Task: estimate the DFT (r2SCAN) result for Y$_{10}$HfN$_{12}$ (#107).
Answer: crystallographic density D$_{x}$ 6.10 g cm⁻³, ΔE vs. competing phases 47 meV atom⁻¹, crystal binding energy relative to isolated atoms 6.42 eV/atom and D(E$_{F}$) 0.13 per eV per atom

Task: estimate the r2SCANh result for Ca6MgCu5PbP5 (P-62m).
Answer: calculated band gap E$_{g}$ 0.49 eV